First-principles data

According to r2SCAN meta-GGA, interstitial N at the coincidence interface of C54 TiSi2(001) with N-terminated wurtzite AlN(000-1) (lowest-energy site, 1 solute per 0.79 nm², 4:9 surface-cell match, 0.1° rotation, AlN strained 2.5% and 1.9%, a < b < c setting) (remark: an idealized interface, with no sites tried inside the AlN) has a shortest N-Si distance from the solute of 1.77 Å, a shortest N-Ti distance from the solute of 2.10 Å, a Bader charge on the N solute atom of -2.14 e and a site volume of the N solute from Voronoi tessellation of 10.2 Å^3.
According to PBEsol ΔSCF on HSE06 geometries, an O atom (bonded to 2 Al at 1.84 to 2.01 Å and 2 In at 2.06 to 2.29 Å; 4.4 Å from the defect's centre; 0.6 Å into the amorphous In3GaZn2O8 from the interface) at an O vacancy (charge +2; 1.2 Å into the amorphous Al2O3 from the interface) in a stack of amorphous In₃GaZn₂O₈ capped with amorphous Al₂O₃ (remark: atoms' shifts narrowly missed their lab check; one small model of the interface; includes a wider rearrangement of the stack) has an O 1s BE shift vs. the same atom without the defect of 1.17 eV, an O 1s chemical shift due to initial-state effects, relative to the same atom in the defect-free system of 0.98 eV and a final-state contribution to the O 1s core-level shift relative to the same atom without the defect of 0.19 eV.
At the PBEsol ΔSCF on r2SCAN+rVV10 geometries level, a C atom (bonded to 3 H and C; one of 2 alike) of intact adsorbed iPrOH on clean hexagonal La₂O₃(0001) (adsorbate coverage of 0.83 per nm²) (remark: not checked against measurements; a little less sure, as it converged slowly) shows a core-level C 1s binding-energy shift relative to C bonded to 3 H and C in gaseous iPrOH, a mean over 2 such atoms of -1.14 eV.
At the LAK on r2SCAN geometries level, an O atom (bonded to 4 Zn; 2.80 Å from the defect) at an O vacancy with one H 2.4 Å away (charge -1; as H on metal; the missing O was bonded to 4 Zn; the metals nearest to the vacant site are Zn at 1.6 Å, Zn at 1.6 Å, Zn at 1.8 Å, Zn at 2.3 Å and Zn at 3.2 Å) in amorphous Ga-Zn oxide (Ga:Zn = 1:5) (remark: such values missed their lab check; a learned potential made the glass; the structure isn't a minimum in HSE06; it may ionize in a larger cell; metals trap two of the electrons, and in HSE06 such forms are almost never as stable as charge +1) shows a ¹⁷O QCC (C_Q) of -2.21 MHz.
According to r2SCAN meta-GGA, a scandium-for-titanium substitution complexed with a scandium-for-titanium substitution in antiferrodistortive SrTiO₃ (q = 0) has a Bader charge on a single Sr atom at 4.9 Å from the defect centre of 1.61 e and a Bader charge on a single O atom at 5.1 Å from the defect centre of -0.76 e.
According to r2SCAN meta-GGA, a potassium interstitial complexed with a carbon-for-oxygen substitution in quartz (SiO₂) (P3₂21, no. 154) (μ_tot(q = +3) = 0 μB, μ_tot(q = +2) = 1 μB) (remark: it has rearranged away from the named sites; the same atoms are lower as another defect; a lower electronic state was found; the pair isn't bound at some charges; an unsure charge correction; one vibration describes it poorly; such barriers missed their lab check, and real ones can be far lower) has a classical activation energy for hole capture at charge +2, from the CC diagram of 0.71 eV and a Marcus-theory energy barrier to hole capture, initial charge +2 of 0.49 eV.
At the HSE06 on r2SCAN+rVV10 geometries level, wurtzite AlN with Mg on 16.7% of the cation sites and Hf on 16.7% of the cation sites ((0001) film at +2% biaxial strain, one quasi-random Al32Mg8Hf8N48 cell, uniform polarization reversal through the layered hexagonal structure) (remark: not checked against measurements) shows a ferroelectric switching barrier of 139.9 meV per formula unit.
At the HSE06 hybrid DFT level, a-InGaZnO (In:Ga:Zn = 1:1:2) with one O atom replaced by F (site-averaged value) (remark: a learned potential made the glass; not checked against measurements) shows a Fermi level, counted upwards from the conduction band minimum, at which the ion takes two electrons and parts into a neutral O vacancy and a distant ion (charge +1) of 0.30 eV.
At the binary-encounter-Bethe (BEB) theory on G0W0 levels//ωB97X-D3(BJ) level, gaseous Ir(CO) (name: carbonyliridium) (remark: not checked against measurements) shows an ionization rate constant Kiz for Maxwellian electrons at Te = 2 eV of 6.7e-16 m³/s, an ionization rate constant Kiz for Maxwellian electrons at Te = 3 eV of 4.1e-15 m³/s, an ionization rate constant Kiz for Maxwellian electrons at Te = 5 eV of 2.1e-14 m³/s and an ionization rate constant Kiz for Maxwellian electrons at Te = 10 eV of 8.8e-14 m³/s.
According to r2SCAN on HSE06 geometries, a copper-for-hafnium substitution in hafnon (HfSiO₄) (charge -2, spin 1/2, about C2v symmetry, nucleus: O with 1 Si at 1.62 Å, 1 Cu at 2.06 Å and 1 Hf at 2.19 Å, 2.06 Å from the atom with the most spin, mean of 2 alike) has a ¹⁷O CQ of 3.45 MHz and an integrated spin magnetization in the atom's Voronoi volume of 0.053 electrons.
According to r2SCAN+rVV10//rev-vdW-DF2, chd adsorbed on Ru(0001) precovered with 0.6 cymene per nm² (1.59 nm² cell, chd: 1,3-cyclohexadiene, cymene: p-cymene) (remark: the same calculation in rev-vdW-DF2 missed its lab check on clean surfaces) has a binding energy to the surface (negative if bound) of -2.53 eV.
At the r2SCAN-D4/SMD//B3LYP-D4 level, the aqueous cleavage of the Si-N bond of Si(OSiH3)(NH2)2-NHSiH3 (a cluster model of silicon oxynitride) by F⁻ with NH4⁺ (3 further explicit waters, etchant at 1 mol/L, its parts already together, associative path) (remark: this method missed its lab check; the change with temperature is unreliable; probably overstates the barrier, as another protonated group would leave first; ωB97M-V's Si-N barriers are far below those from measured etch rates) shows a log10 k (Eyring, per bond, k in s⁻¹, 80 °C, 1 M preassociated etchant) of 5.1.
At the HSE06 on r2SCAN geometries level, an O atom (bonded to 2 In and 2 Zn; 3.14 Å from the defect) at an O vacancy holding one H (charge +1; as H on metal; the missing O was bonded to 2 In and 2 Zn; nearest metals Zn at 1.9 Å, Zn at 2.0 Å, In at 2.2 Å, In at 2.4 Å and Ga at 3.3 Å) in amorphous In-Ga-Zn-O (In:Ga:Zn = 5:1:3) (remark: such values missed their lab check; a learned potential made the glass) shows a ¹⁷O QCC (C_Q) of 2.53 MHz.
According to r2SCAN meta-GGA, Sc on Si's site in 3C-SiC (F-43m) (net spin 0 μB at charge +1 and 1 μB at charge 0) (remark: the spin is unsure; may be a broken-symmetry spin state; one charge would lose its carrier to a band; from an extrapolated curve; such barriers missed their lab check, and real ones can be far lower) has a Marcus-theory energy barrier to hole capture, initial charge 0 of 0.17 eV.
According to rev-vdW-DF2, the band of the rock of CH3 bonded to Ir (2 modes per cell) at the reacting site before the step Me* + H* → CH4 (earlier: CH4 dissociates at a bond to H) on adsorbate-free Ir(111) (simulation cell of 1.0 nm²) (remark: such values missed their lab check in r2SCAN+rVV10) has an ω_harm (intensity-weighted mean) of 744 cm^-1.
At the ωB97M-V//ωB97X-D3(BJ) level, gaseous Co(CO)(NO)(NMe3) (name: carbonyl(nitrosyl)(trimethylamine)cobalt) (remark: spin-contaminated) shows a Co 3d contribution to the orbital occupied by the extra electron at the optimized anion geometry of 94 % and a r_rms of the extra electron's orbital in the relaxed anion of 0.9 Å.